Computed values

Q: What does DFT (r2SCAN) give for Y2Sc3Pd2 in C2/m?
A: The net spin moment is 0.33 μB per atom.